{"formula": "adsorbed SiH3(NiPr2) on a dried amorphous SiO2 surface having strained, exposed Si atoms and 1.4 free OH groups per nm²", "case": "coverage 0.69 per nm², reacted: split into SiC6H16N (on O) and H (on Si), 1 Si-H bond opened", "xc": "HSE06-D3//r2SCAN+rVV10", "remark": "the same calculation in r2SCAN+rVV10 missed its lab check; one small patch, and a learned potential made the glass; the surface is metastable, as it has a lower form; other products may be lower", "energy change on reactive adsorption of the gas-phase molecule (negative if exothermic) [eV]": -3.55}